When Cu on Ti's site in anatase TiO2 (I41/amd) (charge +2, spin 5/2, about Cs symmetry, nucleus: Ti with 6 O at 1.83 to 2.32 Å, 3.33 Å from the atom with the most spin) is calculated with DD-PBE0 on HSE06 geometries (remark: hardly checked against measurements for such a metal; a lower, rearranged state exists), the A_iso(⁴⁷Ti) is 1.24 MHz and the titanium-47 axial hyperfine parameter b, defined by A∥ = a + 2b is 0.06 MHz.

We ran DD-PBE0 on HSE06 geometries on interstitial Ti in wurtzite GaN (P63mc) (charge +3, spin 1/2, about Cs symmetry, nucleus: Ti with 6 N at 1.83 to 2.68 Å and 5 Ga at 2.46 to 2.58 Å, part of the defect and with the most spin) (remark: transition-metal guests' couplings missed their lab check; much of the isotropic part may be the PAW potential's error; the orbital term is left out, and may be large) and found that its A_iso(⁴⁷Ti) is 37.6 MHz.